DFT results

Y4Zr3O12 [P-1]; SevenNet-l3i5+D3(BJ) (machine-learned potential); formation energy from the elements -3.56 eV/atom
6H-BaRuO3 [P63/mmc]; SevenNet-0 (machine-learned potential); formation energy from the elements -1.80 eV/atom
CdZn3S2Te2 [P3m1]; PET-MAD-S 1.6 (machine-learned potential); G_Hill 23.90 GPa; Hill Young's modulus EH 62.65 GPa; elastic tensor component C11 88.32 GPa; elastic tensor component C12 41.54 GPa; elastic tensor component C13 33.64 GPa; elastic tensor component C33 101.6 GPa
Rh3Co [P6_3/mmc], Pt dopant on a Rh site, 1 of 18 replaced; PET-OMat-S (machine-learned potential); energy of substitution -0.17 eV